{"formula": "C11b Cr2Al", "sg": "I4/mmm", "case": "In_Al center, 1-in-9 replacement", "xc": "HSE03", "remark": "doubtful: the average over energy may be far from the value at the Fermi level itself, and can even change the other way", "mean density of states in a window of roughly ±0.4 eV centred on EF [states/eV per atom]": 0.514}